| Formula | Space group | System | Theory | Cleaving energy [J/m^2] |
|---|---|---|---|---|
| Sc$_{2}$Sb$_{2}$Se$_{3}$Te$_{3}$ | Cm | sheet, layer count 2 | r²SCAN+D3(BJ) | 0.43 |
| TiHfS$_{4}$ | C2/m | sheet, layer count 4 | PET-MAD-S 1.6+D3(BJ) (machine-learned potential) | 0.43 |
| PtSn$_{2}$HfSe$_{8}$ | Cm | sheet, layer count 2 | HSE06+D3 | 0.23 |
| HfSbTe$_{4}$ | C2/m | sheet, thickness 1 layer | r²SCAN+D3(BJ) | 0.33 |
| β-As2Te3 | R-3m | sheet, 2 layers | HSE06+D3 | 0.30 |
| Mg2MnI6 | P-31m | sheet, 1 layer | SCAN+rVV10 | 0.16 |
| Ta$_{2}$BSe$_{2}$ | R$\bar{3}$m | sheet, layer count 2 | r²SCAN+D3(BJ) | 0.56 |
| MoTe$_{2}$ | P$\bar{6}$m2 | sheet, layer count 3 | r²SCAN+rVV10 | 0.35 |